metal-ferroelectric-metal stack of (001)-oriented P4mm PbTiO3 and Al(001) electrodes at zero bias, 16 cation planes thick, ending in TiO2 below and PbO above, fcc Al strained to fit the film, abrupt single-domain model by r²SCAN+rVV10 (remark: not checked against measurements) → lower principal strain of the electrode to fit the film (positive if tensile) -2.6 %, higher principal strain of the electrode to fit the film (positive if tensile) -2.6 %
short-circuited TiC(111)/Ga0.67Sc0.33N(0001)/TiC(111) capacitor with a wurtzite film and Ti-terminated electrodes, single-domain film 8 cation planes thick, less abundant cation ordered in zigzag chains, TiC in the rock-salt structure strained to match the film by r²SCAN+rVV10 (remark: not checked against measurements) → lower principal strain of the electrode to fit the film (positive if tensile) -6.3 %, higher principal strain of the electrode to fit the film (positive if tensile) -6.3 %